Calculated properties

SnBaS$_{2}$ [#14], using the r2SCAN-rVV10 relaxed structure | G0W0 and the Wannier-Mott model, for the lowest exciton, which may be dark or indirect (remark: estimated for the indirect exciton, with the direct one at 2.80 eV, and with the binding by the Wannier–Mott model) | theoretical opt. band gap: 2.65 eV [observed: band gap 2.4 eV (monoclinic)]
OsYb$_{2}$NaO$_{6}$ [#31], 189Os Mössbauer spectrum | r2SCAN | Os quadrupole coupling constant: -5.33 mm/s | main component V$_{zz}$ of the EFG tensor at Os: -7.49 ×10²¹ V/m² | quadrupole asymmetry parameter for osmium: 0.07